Calculated properties

ZnO (F-43m), at 300 K; DFT (r2SCAN); 3rd-order/2nd-order force ratio in percent for thermal displacements with classical statistics: 23; 100 × τ_4ph⁻¹/τ_total⁻¹ for heat-carrying modes: 14; 100 × κC/(κP + κC): 1
Al1 Ga1 Se2 Te2 Zn1 (P1), holes; r2SCAN with spin–orbit coupling; 600 K Seebeck coefficient when doped to 1e+18 carriers per cubic centimeter: 578 μV K⁻¹; 600 K Seebeck coefficient when doped to 1e+19 carriers per cubic centimeter: 383 μV K⁻¹; 600 K Seebeck coefficient when doped to 1e+20 carriers per cubic centimeter: 206 μV K⁻¹; 600 K Seebeck coefficient when doped to 1e+21 carriers per cubic centimeter: 96 μV K⁻¹
Cu1 O1 (I4/m), calculated at 600 K; DFT (r2SCAN); 3rd-order/2nd-order force ratio in percent for thermal displacements with classical statistics: 28; 100 × τ_4ph⁻¹/τ_total⁻¹ for heat-carrying modes: 14; 100 × κC/(κP + κC): 3
Na4NpO4(OH)3·2H2O (P-1); hybrid DFT (HSE06); high-frequency dielectric constant: 2.44; index of refraction: 1.56; birefringence magnitude: 0.055; electronic zero-frequency reflectivity R(0): 0.048; electronic polarisability: 17.8 Å³ per formula unit